crystal  space group  system  method  remark  result
2H-MoS2  -  tin substituting for sulfur  r²SCAN+rVV10  the spin is unsure  N_unpaired (q = +1) 1; N_unpaired (q = 0) 2; N_unpaired (q = -1) 1; N_unpaired (q = -2) 0.0; μ_Sn in the PAW sphere at defect charge state q = +1 0.11 Bohr magnetons; μ_Sn in the PAW sphere at defect charge state q = 0 0.18 Bohr magnetons
2H-WSe2  P63/mmc  boron substituting for tungsten  r²SCAN+rVV10  the spin is unsure  N_unpaired (q = -2) 1; μ_B in the PAW sphere at defect charge state q = -2 0.00 Bohr magnetons
YAG (Y3Al5O12)  -  tungsten at an interstitial site  r2SCAN  the spin is unsure; a lower state may be missing  N_unpaired (q = +6) 0.0; N_unpaired (q = +5) 1; N_unpaired (q = +4) 2; N_unpaired (q = +1) 1; N_unpaired (q = 0) 0.0; μ_W in the PAW sphere at defect charge state q = +5 0.82 Bohr magnetons
rutile TiO2  P42/mnm  strontium substituting for titanium  r2SCAN  -  N_unpaired (q = 0) 0.0; N_unpaired (q = -1) 1; N_unpaired (q = -2) 0.0
2H-WS2  P63/mmc  interstitial Fe  r²SCAN+rVV10  a lower state may be missing  N_unpaired (q = +1) 3; N_unpaired (q = 0) 2; N_unpaired (q = -1) 1; N_unpaired (q = -2) 0.0; μ_Fe in the PAW sphere at defect charge state q = +1 2.46 Bohr magnetons; μ_Fe in the PAW sphere at defect charge state q = 0 1.82 Bohr magnetons
In3AlAs4  P-43m  interstitial Cr, an ordered alloy  r²SCAN+rVV10  a lower state may be missing  N_unpaired (q = +2) 4; N_unpaired (q = +1) 5; μ_Cr in the PAW sphere at defect charge state q = +2 3.32 Bohr magnetons; μ_Cr in the PAW sphere at defect charge state q = +1 3.63 Bohr magnetons
diamond-cubic Ge  Fd-3m  substitutional chlorine impurity  r2SCAN  -  N_unpaired (q = +1) 0.0; N_unpaired (q = 0) 1; N_unpaired (q = -1) 0.0; μ_Cl in the PAW sphere at defect charge state q = 0 0.04 Bohr magnetons
GaAl3P4  P-43m  Bi on P's site, an ordered alloy  r2SCAN  -  N_unpaired (q = +1) 1; N_unpaired (q = 0) 0.0; μ_Bi in the PAW sphere at defect charge state q = +1 0.31 Bohr magnetons
BN  F-43m  H on N's site  r2SCAN  -  N_unpaired (q = +2) 0.0; N_unpaired (q = +1) 1; N_unpaired (q = 0) 0.0; N_unpaired (q = -2) 0.0; μ_H in the PAW sphere at defect charge state q = +1 0.05 Bohr magnetons
rutile MgF2  P42/mnm  phosphorus substituting for magnesium  r2SCAN  -  N_unpaired (q = +3) 0.0; N_unpaired (q = +1) 0.0; N_unpaired (q = 0) 1; N_unpaired (q = -1) 0.0; N_unpaired (q = -2) 1; N_unpaired (q = -3) 0.0
HfZrO4  Cmmm  interstitial Cr  r2SCAN  a lower state may be missing  N_unpaired (q = +5) 1; N_unpaired (q = +4) 2; N_unpaired (q = +3) 3; N_unpaired (q = +2) 2; N_unpaired (q = 0) 0.0; μ_Cr in the PAW sphere at defect charge state q = +5 1.06 Bohr magnetons
Al7BN8  Cm  tungsten substituting for aluminum, ordered alloy, Wyckoff position 4b, coordinated by 4 N at an average distance of 1.90 Å  r2SCAN  the spin is unsure  N_unpaired (q = +3) 0.0; N_unpaired (q = +2) 1; N_unpaired (q = +1) 2; N_unpaired (q = -1) 2; μ_W in the PAW sphere at defect charge state q = +2 0.76 Bohr magnetons; μ_W in the PAW sphere at defect charge state q = +1 1.51 Bohr magnetons